Computed values

formula	symmetry	case	functional	result
BaNi3(10-10)	R-3m	11.7-Å-thick slab	hybrid DFT (HSE06)	density of states within about 0.2 eV of the Fermi energy 0.431 states/eV per atom
Heusler YAu2In	Fm-3m	-	DFT (LDA)	density of states within about 0.2 eV of the Fermi energy 0.422 states/eV per atom; mean magnitude of the group velocity on the Fermi surface 8.527 10⁵ m/s
Zr4NiGe(100)	I422	9.7-Å-thick slab	HSEsol	density of states within about 0.2 eV of the Fermi energy 0.891 states/eV per atom
Y4SnTe4(010)	C2/m	6.4-Å-thick slab	SCAN+rVV10	density of states within about 0.2 eV of the Fermi energy 0.531 states/eV per atom